Computed values

Formula & Symmetry & System & Functional & Remark & Result \\
\hline
4H-carborundum & - & O–B defect pair (O$_{\mathrm{C}}$–B$_{\mathrm{C}}$), 4H polytype, charge 0, spin 1/2, on the hexagonal site of C and the quasi-cubic site of C, about Cs symmetry, nucleus: C with 4 Si at 1.87 to 1.88 Å, 1.87 Å from the atom with the most spin & r2SCAN on HSE06 geometries & - & Voronoi spin population of the atom 0.038 electrons \\
sinoite (disilicon dinitride oxide) & - & vacancy on the N sublattice (V$_{\mathrm{N}}$), charge -2, spin 1/2, about C1 symmetry, nucleus: Si with 1 O at 1.64 Å and 3 N at 1.68 to 1.75 Å, 3.24 Å from the atom with the most spin & HSE06 & - & Voronoi spin population of the atom 0.018 electrons; s-orbital spin population in the atom's PAW sphere 0.006 electrons; l = 1 component of the spin population in the atom's PAW sphere 0.007 electrons; integrated d spin density inside the atomic PAW sphere 0.002 electrons \\
quartz (silicon(IV) oxide) & P3$_2$21, trigonal & Pb-on-Si substitution (Pb$_{\mathrm{Si}}$), charge +1, spin 1/2, about C1 symmetry, nucleus: Si with 4 O at 1.60 to 1.64 Å, 3.35 Å from the atom with the most spin & r2SCAN on HSE06 geometries & HSE06, which gave the structure, may spread the hole too far & Voronoi spin population of the atom -0.002 electrons \\
beta-trisilicon tetranitride & P6$_3$/m, hexagonal & vacancy–C defect pair (V$_{\mathrm{N}}$–C$_{\mathrm{Si}}$), charge -2, spin 1/2, on the N site with 3 Si at a mean 1.74 Å, about C1 symmetry, nucleus: C with 2 N at 1.45 to 1.47 Å and 1 Si at 1.97 Å, part of the defect and with the most spin & r2SCAN on HSE06 geometries & - & Voronoi spin population of the atom 0.698 electrons \\